At the DD-PBE0 on HSE06 geometries level, interstitial Ru in monoclinic HfO2 (P21/c) (charge -1, spin 1/2, about C1 symmetry, nucleus: Ru with 4 O at 2.04 to 2.28 Å and 5 Hf at 2.59 to 2.76 Å, part of the defect and with the most spin) (remark: transition-metal guests' couplings missed their lab check; this charge is never the stable one; the orbital term is left out, and may be large) shows an isotropic HFCC of ¹⁰¹Ru of -120 MHz and a ¹⁰¹Ru anisotropic hyperfine constant b (A∥ = a + 2b) of -23.7 MHz.

According to r²SCAN on HSE06 geometries, Ru on Zn's site in wurtzite ZnO (P63mc) (charge +3, spin 1/2, about Cs symmetry, nucleus: Ru with 5 O at 1.77 to 2.08 Å, part of the defect and with the most spin) (remark: transition-metal guests' couplings missed their lab check; the orbital term is left out, and may be large) has an isotropic HFCC of ¹⁰¹Ru of 66.1 MHz and a ¹⁰¹Ru anisotropic hyperfine constant b (A∥ = a + 2b) of 29.4 MHz.